Computed values

TlV₂ (space group I4/mmm, tetragonal), lattice parameters set to Nb₂Tl values; HISS (remark: without LO-TO splitting); top zone-centre optical mode 290 cm^-1